Calculated properties

Task: estimate the G0W0@ωB97X-D3(BJ)//ωB97X-D3(BJ) result for gaseous FeCpMe(CO) (name: carbonyl(cyclopentadienyl)(methyl)iron) (remark: not checked against measurements).
Answer: binding energy of the occupied level numbered 19 from the HOMO, degenerate sets counted once 14.1 eV, binding energy of the occupied level numbered 20 from the HOMO, degenerate sets counted once 15.5 eV, binding energy of the occupied level numbered 21 from the HOMO, degenerate sets counted once 15.6 eV, binding energy of the occupied level numbered 22 from the HOMO, degenerate sets counted once 15.9 eV, binding energy of the occupied level numbered 23 from the HOMO, degenerate sets counted once 17.8 eV and binding energy of the occupied level numbered 24 from the HOMO, degenerate sets counted once 18.2 eV

Task: estimate the r2SCAN+rVV10 result for an interstitial H defect in the near-interface region of an amorphous Al2O3/monolayer WSe2 stack (within amorphous Al2O3, 4.8 Å off interface 1, attached to 1 O in charge state q = +1, to 2 Al in charge state q = -1) (remark: one site in one model; shallow levels aren't counted; includes a wider rearrangement of the stack; its depth differs with its charge).
Answer: ground-state charge for an electron chemical potential at the VBM of monolayer WSe2 1 e and charge state with the lowest formation energy for EF at the CBM of ML WSe2 -1 e

Task: estimate the HSE06 result for a Te–Te defect pair (Te_{Si}–Te_{Si}) in Si (charge +1, spin 1/2, about C3v symmetry, nucleus: Si with 4 Si at 2.35 to 2.36 Å, 4.49 Å from the atom with the most spin, mean of 3 alike) (remark: probably depends on the cell's size; the isotropic part lacks core polarization).
Answer: isotropic ²⁹Si hyperfine parameter A_iso -18.3 MHz and ²⁹Si dipolar hyperfine coupling T (A∥ = a_iso + 2T) -0.23 MHz

Task: estimate the harmonic transition-state theory on RPBE//rev-vdW-DF2 result for the reaction Co(acac)2* → Co(acac)* + acac* on Si-terminated CoSi2(111) precovered with 4.7 I per nm² (1.49 nm² cell, acac: acetylacetonate) (remark: getting through the layer probably has a higher barrier; may be too fast, as any rise to the separated fragments isn't counted).
Answer: log10(reaction probability per collision from the gas) at 300 °C, site blocking by the layer ignored -23.2

Q: What does r²SCAN give for 3C-SiC (F-43m) with Be on 1.56% of the Si sites (7.6×10²⁰ cm⁻³) (periodic array of neutral dopants, at the undoped r2SCAN lattice, site symmetry 3m, no spin-orbit coupling) (remark: not checked against measurements; another form is close in energy, and other methods may prefer it)?
A: The total spin moment per impurity is 1.09 Bohr magnetons, the local magnetization on Be is 0.03 Bohr magnetons and the magnetic moment on the nearest neighbors of Be is 0.42 Bohr magnetons.

Q: What does r²SCAN give for an In atom (bonded to 6 O; to 5 O without the defect; 2.78 Å from the defect) at interstitial H (charge +1; as a hydroxyl; nearest metals Zn at 2.3 Å, In at 2.5 Å, In at 2.6 Å, In at 2.8 Å and In at 2.9 Å) in amorphous ternary oxide containing indium and zinc in a mole ratio of 1 to 2 (remark: not checked against measurements; a learned potential made the glass; without the cell's charged background, about 0.2 eV higher per unit of positive charge; with the core hole its sign may differ)?
A: The initial-state contribution to the In 1s binding energy shift from the average over In atoms in the defect-free film is 0.09 eV and the In 1s binding energy shift in the initial-state approximation, relative to the same atom without the defect is 0.15 eV.

Q: What does rev-vdW-DF2 give for the bond-breaking step Si2H6* → SiH3SiH2* + H* on fluorine-precovered ruthenium (0001), 11.8 F nm⁻² (slab area 1.02 × 10⁻¹⁴ cm² per cell) (remark: this method missed its lab check on clean surfaces' barriers; the barrier may be too high, as the path starts above the reactants' lowest state; any barrier to entering the layer is left out; an earlier saddle may be higher)?
A: The ETS − E(gas-phase reactant) is -0.75 eV.

Task: estimate the r²SCAN result for an O atom (bonded to 1 In and 2 Ga at 1.82 to 2.18 Å) in amorphous In-Ga oxide (In:Ga = 1:5) (defect-free, quenched sample 6) (remark: such values missed their lab check; a learned potential made the glass).
Answer: ¹⁷O quadrupolar coupling constant C_Q 5.39 MHz and quadrupolar asymmetry 0.40

Task: estimate the r2SCAN+rVV10 result for the reaction Si-O + NH3 → Si-NH2 + H-O of one molecule with one Si-O bond in a-La2Si2O7 (transition state (‡), representative 1.61 Å Si–O bond, Si with 4 O, departing O with 1 Si and 2 La at 95° and 139° to the bond) (remark: a learned potential made the glass; other bonds change too; the attacked bond doesn't fully break).
Answer: net Bader charge of the silicon atom under attack 3.20 e, net atomic charge of the leaving O from Bader analysis -1.47 e, Bader charge on the N atom of the molecule -1.44 e and Bader charge q(H) of the transferred atom 0.55 e

Q: What does DD-r2SCAN give for a vacancy–Si defect pair (V_{O}–Si_{Hf}) in monoclinic HfO2 (on O bonded to 3 Hf at 2.08 Å on average, magnetization 0 μB per cell at charge -2 and 1 μB per cell at charge -3, not the lowest-energy form at charge -2) (remark: it has rearranged away from the named sites; a lower electronic state was found; one charge is never the lowest (negative U); such values missed their lab check)?
A: The Franck-Condon photoionization energy for electron release from charge -3 is 2.44 eV.

Q: What does LAK with a full core hole on r2SCAN geometries give for an O atom (neighbours Zn at 1.95 Å (which has 4 O), Zn at 2.14 Å (4 O), In at 2.16 Å (5 O), In at 2.25 Å (5 O); 2.63 Å from the defect) at an O vacancy (charge 0; the missing O was bonded to 1 In and 3 Zn; nearest metals In at 1.7 Å, Zn at 2.0 Å, Zn at 2.3 Å, Zn at 2.5 Å and Zn at 3.4 Å) in amorphous mixed oxide of indium, gallium and zinc in the atomic proportions 3:1:2 (spectral broadening 1 eV, measured ZnO peak used as the energy calibration standard) (remark: such values missed their lab check; a learned potential made the glass; it may ionize in a larger cell)?
A: The O K-edge XANES onset energy at σ = 0.25 Mb is 530.89 eV, the centroid energy of the O K-edge absorption spectrum between 528 and 548 eV is 538.33 eV, the location of the 1st of 3 maxima in the O K-edge absorption cross-section is 533.4 eV, the E_peak (O K-edge XAS, 2nd of 3 peaks) is 535.6 eV and the O K-edge XANES peak position (peak 3 of 3) is 538.7 eV.

Q: What does harmonic transition-state theory on r2SCAN+rVV10//rev-vdW-DF2 give for the loss of one CH3CH(CH2)CH3 ligand from Al(CH3CH(CH2)CH3)2(Cp)* to give Al(CH3CH(CH2)CH3)(Cp)* and CH3CH(CH2)CH3* on the Al/Ru termination of RuAl(110) (remark: the same calculation in rev-vdW-DF2 missed its lab check on barriers; an adsorbate's ring lies on the surface, and has nearly left its metal; the barrier may be too low, as DFT didn't follow the whole path; the slab's lower magnetic state isn't used)?
A: The log10 of the forward rate constant in s⁻¹ at 200 °C is 5.5, the log10 of the forward rate constant in s⁻¹ at 300 °C is 6.8, the log10 of the forward rate constant in s⁻¹ at 400 °C is 7.8 and the common logarithm of the rate constant of the back reaction in s⁻¹ per site, at 300 °C and unit coverages is 4.8.